First-principles data

Compound & Symmetry & Case & Functional & Remark & ¹⁹⁹Hg principal hyperfine constant A1 (smallest in magnitude) [MHz] & ¹⁹⁹Hg hyperfine tensor eigenvalue of intermediate absolute value [MHz] & Hg-199 hyperfine principal value with the largest modulus [MHz] \\
\hline
zinc-blende SiGe & F-43m & Hg on Si's site, an ordered alloy, charge 0, spin 1, about C3v symmetry, nucleus: Hg with 4 Ge at 2.49 to 2.59 Å, part of the defect, 2.59 Å from the atom with the most spin & HSE06 & the ground state is unsure; the isotropic part lacks core polarization & -371 & -371 & -581 \\